Calculations on Ca2AlTaO6 in P21/c with DFT (PBE) yield a formation energy from the elements of -3.1 eV per atom.

Calculations on hexagonal SnRhNb in P6_3/mmc, hexagonal with DFT (PBE) yield a formation energy from the elements of -0.4 eV per atom.